First-principles data

We ran r2SCAN+U on CrGeO4 (I4_1md) and found that its density is 5.56 g/cm³, its energy above competing phases is 23 meV/atom and its states at Fermi level is 0.04 per eV per atom.